Q: What does PBEsol give for ZrO$_2$:(La,H) in the polar Pca2₁ phase, 3.12% cation-site La and 1.56% anion-site H (stress-free, one quasi-random Zr31LaO63H cell, uniform polarization reversal with oxygen crossing the cation planes, through Pbcm) (remark: not checked against measurements)?
A: The switching barrier E$_b$ is 133.4 meV per formula unit, the relative energy of the reversed state (initial state = 0, dopants not redistributed) is -0.1 meV per formula unit and the spontaneous polarisation along c, taken as half the switched charge is 65.9 μC cm⁻².

Q: What does LDA give for wz-GaN:Ca,Zr with 8.33% Ca and 8.33% Zr as percentages of all cation sites ((0001) film at +2% biaxial strain, one quasi-random Ga40Ca4Zr4N48 cell, uniform polarization reversal through the layered hexagonal structure) (remark: not checked against measurements)?
A: The switching barrier E$_b$ is 332.0 meV per formula unit, the relative energy of the reversed state (initial state = 0, dopants not redistributed) is 10.2 meV per formula unit and the spontaneous polarisation along c, taken as half the switched charge is 116.0 μC cm⁻².

Task: estimate the r2SCAN result for Ba/Mo co-substituted Pca2₁ ZrO$_2$ (Ba on 3.12% of cation sites, Mo on 3.12% of cation sites) (stress-free, one quasi-random Zr30BaMoO64 cell, uniform polarization reversal with the polar and spacer layers swapping roles) (remark: not checked against measurements).
Answer: switching barrier E$_b$ 21.3 meV per formula unit, relative energy of the reversed state (initial state = 0, dopants not redistributed) 0.2 meV per formula unit and spontaneous polarisation along c, taken as half the switched charge 43.8 μC cm⁻²

Task: estimate the HSE06 on r2SCAN+rVV10 geometries result for wurtzite AlN with Mg on 25% of the cation sites and Hf on 25% of the cation sites, with the dopants filling adjacent basal planes in turn (stress-free, Al24Mg12Hf12N48 cell, uniform polarization reversal through the layered hexagonal structure) (remark: not checked against measurements).
Answer: switching barrier E$_b$ 47.8 meV per formula unit

Task: estimate the LDA result for polar orthorhombic (Pca21) HfO2 with Sc on 3.12% of the cation sites and H on 1.56% of the anion sites (stress-free, one quasi-random Hf31ScO63H cell, uniform polarization reversal with the polar and spacer layers swapping roles) (remark: not checked against measurements; another path to the same state is lower).
Answer: switching barrier E$_b$ 139.5 meV per formula unit

Q: What does r2SCAN give for wurtzite AlN with Zn on 8.33% of the cation sites and Ti on 8.33% of the cation sites ((0001) film at -1% biaxial strain, one quasi-random Al40Zn4Ti4N48 cell, lowest unconstrained path found for polarization reversal in 48 formula units) (remark: not checked against measurements)?
A: The switching barrier E$_b$ is 83.4 meV per formula unit.

Task: estimate the HSE06 on r2SCAN+rVV10 geometries result for cation-substituted wurtzite AlN with 25 Mg and 25 Zr atoms per 100 cation sites and the dopants filling whole columns normal to the basal plane (stress-free, Al24Mg12Zr12N48 cell, uniform polarization reversal through the layered hexagonal structure) (remark: not checked against measurements).
Answer: switching barrier E$_b$ 63.0 meV per formula unit

Task: estimate the HSE06 on r2SCAN+rVV10 geometries result for wurtzite AlN doped with O (6.25% of anion sites), charge-compensated by cation vacancies (2.08% of cation sites) ((0001) film at -2% biaxial strain, Al47N45O3 cell, lowest unconstrained path found for polarization reversal in 48 formula units) (remark: not checked against measurements).
Answer: switching barrier E$_b$ 88.1 meV per formula unit

Task: estimate the r2SCAN+rVV10 result for polar orthorhombic (Pca21) HfO2 with Mg on 3.12% of the cation sites and Nb on 6.25% of the cation sites (stress-free, one quasi-random Hf29Nb2MgO64 cell, uniform polarization reversal with the polar and spacer layers swapping roles) (remark: not checked against measurements; another path to the same state is lower).
Answer: switching barrier E$_b$ 79.6 meV per formula unit

Task: estimate the r2SCAN+rVV10 result for wurtzite-type ZnO with calcium substituted on 25% of the cation sites ((0001) film at +2% biaxial strain, one quasi-random Zn36Ca12O48 cell, uniform polarization reversal through the layered hexagonal structure) (remark: not checked against measurements).
Answer: switching barrier E$_b$ 90.6 meV per formula unit, relative energy of the reversed state (initial state = 0, dopants not redistributed) 3.3 meV per formula unit and spontaneous polarisation along c, taken as half the switched charge 59.0 μC cm⁻²

Q: What does r2SCAN give for polar orthorhombic (Pca21) HfO2 with Ti on 12.5% of the cation sites ((111) film at -2% biaxial strain, one quasi-random Hf28Ti4O64 cell, uniform polarization reversal with the polar and spacer layers swapping roles) (remark: not checked against measurements)?
A: The switching barrier E$_b$ is 44.2 meV per formula unit, the relative energy of the reversed state (initial state = 0, dopants not redistributed) is -1.0 meV per formula unit and the spontaneous polarisation along c, taken as half the switched charge is 57.7 μC cm⁻².

Q: What does r2SCAN+rVV10 give for Sr/Ta co-substituted Pca2₁ Hf$_{0.5}$Zr$_{0.5}$O$_2$ (Sr on 6.25% of cation sites, Ta on 12.5% of cation sites) (stress-free, one quasi-random Hf13Zr13Ta4Sr2O64 cell, lowest unconstrained path found for polarization reversal in 32 formula units) (remark: not checked against measurements)?
A: The switching barrier E$_b$ is 27.2 meV per formula unit.